Calculated properties

At the r2SCAN meta-GGA level, the 119Sn Mössbauer spectrum of La3IrSn (space group Pnma) shows a δIS (Sn, rel. to CaSnO₃ or SnO₂) of 1.89 mm/s, a quadrupole splitting ΔEQ of Sn of -0.32 mm/s, a tin electric field gradient (Vzz) of 3.59 ×10²¹ V/m² and an EFG asymmetry parameter η at the Sn site of 0.65.

According to r2SCAN meta-GGA, the 119Sn Mössbauer spectrum of Sn₂Pt₃Sb (space group Cmcm) has a δIS (Sn, rel. to CaSnO₃ or SnO₂) of 1.76 mm/s, a quadrupole splitting ΔEQ of Sn of -0.57 mm/s, a tin electric field gradient (Vzz) of 6.90 ×10²¹ V/m² and an EFG asymmetry parameter η at the Sn site of 0.13.

At the r2SCAN+rVV10 level, the 119Sn Mössbauer spectrum of CaLa2SnN (space group P4/mmm) shows a δIS (Sn, rel. to CaSnO₃ or SnO₂) of 1.74 mm/s, a quadrupole splitting ΔEQ of Sn of 0.30 mm/s, a tin electric field gradient (Vzz) of -3.63 ×10²¹ V/m² and an EFG asymmetry parameter η at the Sn site of 0.00.

At the r2SCAN meta-GGA level, the 119Sn Mössbauer spectrum of GdAuSn (space group P63mc) shows a δIS (Sn, rel. to CaSnO₃ or SnO₂) of 1.74 mm/s, a quadrupole splitting ΔEQ of Sn of -0.69 mm/s, a tin electric field gradient (Vzz) of 8.35 ×10²¹ V/m² and an EFG asymmetry parameter η at the Sn site of 0.01.

According to r2SCAN meta-GGA, the 119Sn Mössbauer spectrum of Y2Co2SnSiC (space group Cm) has a δIS (Sn, rel. to CaSnO₃ or SnO₂) of 1.76 mm/s, a quadrupole splitting ΔEQ of Sn of -0.89 mm/s, a tin electric field gradient (Vzz) of 10.8 ×10²¹ V/m² and an EFG asymmetry parameter η at the Sn site of 0.11.

At the r2SCAN meta-GGA level, the 119Sn Mössbauer spectrum of Sn₂Ac₅O₁₂ (space group C2/m) shows a δIS (Sn, rel. to CaSnO₃ or SnO₂) of 0.21 mm/s, a quadrupole splitting ΔEQ of Sn of -0.72 mm/s, a tin electric field gradient (Vzz) of 7.72 ×10²¹ V/m² and an EFG asymmetry parameter η at the Sn site of 0.91.

According to r2SCAN meta-GGA, the 119Sn Mössbauer spectrum of SnRu₅Hf₄ (space group P4/mmm) has a δIS (Sn, rel. to CaSnO₃ or SnO₂) of 1.24 mm/s, a quadrupole splitting ΔEQ of Sn of 0.65 mm/s, a tin electric field gradient (Vzz) of -7.86 ×10²¹ V/m² and an EFG asymmetry parameter η at the Sn site of 0.00.

According to r2SCAN+rVV10, the 119Sn Mössbauer spectrum of SnBa₃P₃ (space group P2₁/c) has a δIS (Sn, rel. to CaSnO₃ or SnO₂) of 1.68 mm/s, a quadrupole splitting ΔEQ of Sn of 0.38 mm/s, a tin electric field gradient (Vzz) of -4.45 ×10²¹ V/m² and an EFG asymmetry parameter η at the Sn site of 0.33.

According to r2SCAN meta-GGA, the 119Sn Mössbauer spectrum of SnMoV₄ (space group Cmmm) has a δIS (Sn, rel. to CaSnO₃ or SnO₂) of 1.35 mm/s, a quadrupole splitting ΔEQ of Sn of -0.13 mm/s, a tin electric field gradient (Vzz) of 1.39 ×10²¹ V/m² and an EFG asymmetry parameter η at the Sn site of 0.89.

At the r2SCAN+rVV10 level, the 119Sn Mössbauer spectrum of C₁₆H₂₂Cl₆F₂N₂Sn (space group P-1) shows a δIS (Sn, rel. to CaSnO₃ or SnO₂) of 0.67 mm/s, a quadrupole splitting ΔEQ of Sn of -0.32 mm/s, a tin electric field gradient (Vzz) of 3.42 ×10²¹ V/m² and an EFG asymmetry parameter η at the Sn site of 0.96.

At the r2SCAN meta-GGA level, the 119Sn Mössbauer spectrum of CoSnF4 (space group P-1) shows a δIS (Sn, rel. to CaSnO₃ or SnO₂) of 3.83 mm/s, a quadrupole splitting ΔEQ of Sn of 1.57 mm/s, a tin electric field gradient (Vzz) of -18.7 ×10²¹ V/m² and an EFG asymmetry parameter η at the Sn site of 0.28.

According to r2SCAN meta-GGA, the 119Sn Mössbauer spectrum of SnRuHf (space group Pnma) has a δIS (Sn, rel. to CaSnO₃ or SnO₂) of 1.49 mm/s, a quadrupole splitting ΔEQ of Sn of -0.92 mm/s, a tin electric field gradient (Vzz) of 11.1 ×10²¹ V/m² and an EFG asymmetry parameter η at the Sn site of 0.18.

According to r2SCAN meta-GGA, the 119Sn Mössbauer spectrum of SnY₂CaC (space group P4/mmm) has a δIS (Sn, rel. to CaSnO₃ or SnO₂) of 1.68 mm/s, a quadrupole splitting ΔEQ of Sn of -0.40 mm/s, a tin electric field gradient (Vzz) of 4.88 ×10²¹ V/m² and an EFG asymmetry parameter η at the Sn site of 0.00.

At the r2SCAN meta-GGA level, the 119Sn Mössbauer spectrum of Sn₂Pd₉Zr (space group P4/mmm) shows a δIS (Sn, rel. to CaSnO₃ or SnO₂) of 1.71 mm/s and a quadrupole splitting ΔEQ of Sn of -0.02 mm/s.

At the r2SCAN meta-GGA level, the 119Sn Mössbauer spectrum of Sn₆In₁₂Ag (space group R-3) shows a δIS (Sn, rel. to CaSnO₃ or SnO₂) of 2.84 mm/s, a quadrupole splitting ΔEQ of Sn of -0.23 mm/s, a tin electric field gradient (Vzz) of 2.73 ×10²¹ V/m² and an EFG asymmetry parameter η at the Sn site of 0.45.

According to r2SCAN meta-GGA, the 119Sn Mössbauer spectrum of Sn₂GaY (space group P4/mmm) has a δIS (Sn, rel. to CaSnO₃ or SnO₂) of 2.31 mm/s, a quadrupole splitting ΔEQ of Sn of -1.24 mm/s, a tin electric field gradient (Vzz) of 14.3 ×10²¹ V/m² and an EFG asymmetry parameter η at the Sn site of 0.53.

According to r2SCAN+rVV10, the 119Sn Mössbauer spectrum of Sn₂PaRb₃Te₆ (space group C2/m) has a δIS (Sn, rel. to CaSnO₃ or SnO₂) of 3.66 mm/s, a quadrupole splitting ΔEQ of Sn of 0.14 mm/s, a tin electric field gradient (Vzz) of -1.69 ×10²¹ V/m² and an EFG asymmetry parameter η at the Sn site of 0.13.

According to r2SCAN+rVV10, the 119Sn Mössbauer spectrum of SnGeS₂ (space group P2₁/m) has a δIS (Sn, rel. to CaSnO₃ or SnO₂) of 3.23 mm/s, a quadrupole splitting ΔEQ of Sn of 1.23 mm/s, a tin electric field gradient (Vzz) of -14.7 ×10²¹ V/m² and an EFG asymmetry parameter η at the Sn site of 0.17.

According to r2SCAN meta-GGA, the 119Sn Mössbauer spectrum of DyNiSn (space group Pnma) has a δIS (Sn, rel. to CaSnO₃ or SnO₂) of 1.65 mm/s, a quadrupole splitting ΔEQ of Sn of -0.84 mm/s, a tin electric field gradient (Vzz) of 10.1 ×10²¹ V/m² and an EFG asymmetry parameter η at the Sn site of 0.09.

According to r2SCAN meta-GGA, the 119Sn Mössbauer spectrum of SnZnCa₂ (space group Fm-3m) has a δIS (Sn, rel. to CaSnO₃ or SnO₂) of 1.97 mm/s and a quadrupole splitting ΔEQ of Sn of 0.00 mm/s.

According to r2SCAN+rVV10, the 119Sn Mössbauer spectrum of SnIn₂SbTe₄ (space group P2/m) has a δIS (Sn, rel. to CaSnO₃ or SnO₂) of 3.36 mm/s and a quadrupole splitting ΔEQ of Sn of 0.03 mm/s.

At the r2SCAN meta-GGA level, the 119Sn Mössbauer spectrum of Ba2MgSn6 (space group P-3m1) shows a δIS (Sn, rel. to CaSnO₃ or SnO₂) of 2.35 mm/s, a quadrupole splitting ΔEQ of Sn of 1.10 mm/s, a tin electric field gradient (Vzz) of -11.6 ×10²¹ V/m² and an EFG asymmetry parameter η at the Sn site of 0.96.

At the r2SCAN meta-GGA level, the 119Sn Mössbauer spectrum of SnGaZr₄ (space group P4/mcc) shows a δIS (Sn, rel. to CaSnO₃ or SnO₂) of 1.74 mm/s, a quadrupole splitting ΔEQ of Sn of -1.51 mm/s, a tin electric field gradient (Vzz) of 18.2 ×10²¹ V/m² and an EFG asymmetry parameter η at the Sn site of 0.00.

According to r2SCAN meta-GGA, the 119Sn Mössbauer spectrum of SnMnRu₂ (space group Fm-3m) has a δIS (Sn, rel. to CaSnO₃ or SnO₂) of 1.25 mm/s, a quadrupole splitting ΔEQ of Sn of -0.06 mm/s, a tin electric field gradient (Vzz) of 0.72 ×10²¹ V/m² and an EFG asymmetry parameter η at the Sn site of 0.00.